First-principles data

harmonic transition-state theory on optB88-vdW//rev-vdW-DF2 gives the reaction Al(CH3CH(CH2)CH3)(Cp)* → Al(Cp)* + CH3CH(CH2)CH3* on Al/Rh-terminated RhAl(110) (remark: the same calculation in rev-vdW-DF2 missed its lab check on barriers) a log10 of the forward rate constant in s⁻¹ (200 °C) of 4.7, a log10 of the forward rate constant in s⁻¹ (300 °C) of 6.4, a log10 of the forward rate constant in s⁻¹ (400 °C) of 7.5 and a log10 of the backward rate constant in s⁻¹ (300 °C, per site at unit coverages) of 5.2.